Computed values

Within r2SCAN+rVV10//rev-vdW-DF2, the reaction CH3CH* → CH3C* + H* on Rh(100) (remark: not checked against measurements) is found to have a reaction energy with each species adsorbed separately of -0.86 eV.

Within r2SCAN+rVV10, the etch step (*N)2SiF2 + HF(g) → (*N)SiF3 + *NH (HF breaking the Si-N back bond, with a neighbouring group of the surface as the proton's relay; once the site has reacted with 1 HF) on β-phase Si₃N₄ (101̄0) surface functionalized with NH₂ at 4.5 groups/nm² and NH at 4.5 groups/nm² (simulation cell of 1.32 nm²) (remark: not checked against measurements; other bonds change too) is found to have an energy of reaction from isolated reactants to product at the most favorable site sampled of -1.26 eV.

Within rev-vdW-DF2 on r2SCAN+rVV10 geometries, the reaction Ca-O + NH3 → Ca-NH2 + H-O of one molecule with one Ca-O bond in vitreous CaMgSi₂O₆ (reacting bond 2.31 Å long, chosen for low transition-state and product energies, attacked atom Ca bonded to 6 O, leaving atom O bonded to 1 Si and 2 Ca, angles 108° and 132° to the bond) (remark: the same calculation in r2SCAN+rVV10 missed its lab check on reaction energies; a learned potential made the glass; other bonds change too; the search is unsure in glasses with a metal; the attacked bond doesn't fully break) is found to have an E(product) − E(empty glass) − E(free molecule) of 0.64 eV.

the reaction Ir(CH2CH)(acac)* → Ir(acac)* + CH2CH* on Ir(100) (acac: acetylacetonate) was studied in RPBE//rev-vdW-DF2 (remark: this method puts whole depositions too far uphill), where its reaction energy with each species adsorbed separately equals -0.10 eV.

Within r2SCAN+rVV10, the reaction Y-O + H2 → Y-H + H-O of one molecule with one Y-O bond in vitreous Y₂O₃ (at one representative 2.49 Å Y–O bond, attacked Y coordinated by 5 O, leaving O by 4 Y at 102°, 114° and 115° to that bond) (remark: this method missed its lab check on reaction energies; a learned potential made the glass; other bonds change too; the search is unsure in glasses with a metal; the molecule falls apart with no barrier) is found to have an E(product) − E(empty glass) − E(free molecule) of 0.81 eV.

SiH₄* → SiH₃* + H*, Co/Si-terminated CoSi(100), 1.3 iPr-amd nm⁻² precoverage (1.56 nm² cell, iPr-amd: N,N'-diisopropylacetamidinate) was studied in optB88-vdW//rev-vdW-DF2 (remark: not checked against measurements; it may split as it lands), where its reaction energy with each species adsorbed separately equals -0.34 eV.

Within rev-vdW-DF2, the breakup of surface-bound SiCl₂I into an adsorbed SiClI fragment and one chlorine adatom on the scandium/silicon-terminated (010) face of ScSi (c the shortest axis, b the longest) (remark: not checked against measurements) is found to have a reaction energy with each species adsorbed separately of -0.87 eV.

ZrF₄* + AlH₃* → AlH₃F* + ZrF₃* on the Al-terminated (110) surface of D0₂₃ ZrAl₃ was studied in rev-vdW-DF2 (remark: this method puts whole depositions too far uphill), where its reaction energy with each species adsorbed separately equals 0.94 eV.

the reaction AlCpCl* → Al(Cp)* + Cl* on Al-terminated Ni2Al3(10-11) was studied in r2SCAN+rVV10//rev-vdW-DF2 (remark: this method puts whole depositions too far uphill), where its reaction energy with each species adsorbed separately equals -0.19 eV.

cyclo[C(CH₃)CH₂CH₂CH₂CH]* → cyclo[C(CH₃)CH₂CH₂CHCH]* + H* on Hf/N-terminated HfN(100) was studied in optB88-vdW//rev-vdW-DF2 (remark: not checked against measurements), where its reaction energy with each species adsorbed separately equals -0.25 eV.

Within rev-vdW-DF2, CH₃CH₂C* → CH₃CHC* + H* on Al/Cu-terminated η2-CuAl(001) (axes b < c < a) (remark: not checked against measurements) is found to have a reaction energy with each species adsorbed separately of 0.38 eV.

the reaction (Cp)* → cyclo[CCHCHCHCH]* + H* on Ni-terminated δ-Ni2Si(100) (axes b < a < c) precovered with 15.3 Si per nm² (in-plane cell area 1.05 nm²) was studied in optB88-vdW//rev-vdW-DF2 (remark: not checked against measurements; the surface itself rearranges), where its reaction energy with each species adsorbed separately equals 0.15 eV.

Within r2SCAN+rVV10//rev-vdW-DF2, I abstraction from adsorbed SiI₂OCH(CH₂N(CH₃)₂)(CH₃), giving SiIOCH(CH₂N(CH₃)₂)(CH₃)* and I*, on Ni/Si-terminated NiSi(010) (axes b < a < c) (remark: not checked against measurements; the surface itself rearranges) is found to have a reaction energy with each species adsorbed separately of -0.71 eV.

the reaction TaCp2* + H* → Ta(Cp)* + CpH* on Si-terminated TaSi2(10-12) was studied in optB88-vdW//rev-vdW-DF2 (remark: this method puts whole depositions too far uphill), where its reaction energy with each species adsorbed separately equals -1.18 eV.

Within rev-vdW-DF2, the reaction HCOOH* → HCOO* + H* on Mo(321) precovered with 1.2 C6H6 per nm² (1.67 nm² cell) (remark: not checked against measurements) is found to have a reaction energy with each species adsorbed separately of -1.43 eV.

the dissociation of adsorbed Ru(chd)(CO)₃ into adsorbed Ru(CO)₃ and adsorbed chd on Ru(101̄5) (chd: 1,3-cyclohexadiene) was studied in r2SCAN+rVV10//rev-vdW-DF2 (remark: this method puts whole depositions too far uphill), where its reaction energy with each species adsorbed separately equals -1.43 eV.